Computed values

Na3AuTe2 (#214)
functional: M08-SO
theoretical E_gap: 4.14 eV

9R perovskite barium metasilicate, -0.75% biaxial strain in the (0001) plane
functional: r2SCAN
hole effective mass (harmonic mean over directions): 1.955 m_e
elastic strain energy: 1.814 meV per atom
mean biaxial stress (tension positive): -2.851 GPa

TiCo3Pt5 (Imm2), on the lattice of TiCo3Ni5
functional: r2SCAN
mean nearest-neighbor separation: 2.428 Å
mean distance d_avg of the 12 nearest atoms from the Pt site: 2.511 Å

HfW2N (P4/nmm)
functional: r2SCAN
formation energy per atom: -0.89 eV per atom

C10H6Te2 (#2)
functional: rVV10
remark: doubtful: the cell isn't fully relaxed
theoretical direct band gap: 1.927 eV

In5Ga3Se8 (#156)
functional: PBEsol+D3(BJ)
theoretical E_gap: 0.40 eV

WRu6Ti5 (#65)
functional: HSE06
volume: 14.3 Å^3/atom

AgZnPS2O2 (#5)
functional: PBEsol
volume: 17.4 Å^3/atom

NaCaAs (#216), on the lattice of NaCaP
functional: r²SCAN50
theoretical direct band gap: 4.812 eV
median ħω of optical transitions: 7.244 eV

V8Zn (#139), +1% uniaxial strain along [100], other dimensions held
functional: r2SCAN
remark: doubtful: the average over energy may be far from the value at the Fermi level itself, and can even change the other way
N(E) within ~0.2 eV of EF: 1.185 states/eV per atom

Pb3Cd2S5 (I4/mmm), +1.5% biaxial strain in the (100) plane
functional: PBEsol
volume: 23.9 Å^3/atom

SnReS3Se (#12)
functional: r²SCAN+D3(BJ)
formation energy per atom: -0.29 eV per atom